First-principles data

| Crystal | Case | Theory | Remark | Result |
|---|---|---|---|---|
| layered hexagonal AlN doped with 16.7 cat% B, held flat | clamped to the wurtzite phase's (0001) plane at 0% biaxial strain, one quasi-random Al40B8N48 cell | LDA | not checked against measurements | cell length a 3.002 Å; cell length c 4.700 Å |
| the reaction CF3C(O)O* → CF3CO* + O* on Rh(211) | - | harmonic transition-state theory on RPBE//rev-vdW-DF2 | - | decadic logarithm of the forward rate coefficient in s⁻¹ at 200 °C -8.1; decadic logarithm of the forward rate coefficient in s⁻¹ at 300 °C -4.6; decadic logarithm of the forward rate coefficient in s⁻¹ at 400 °C -2.0; log10 of the reverse reaction rate per site in s⁻¹ at unit coverages and 300 °C 0.9 |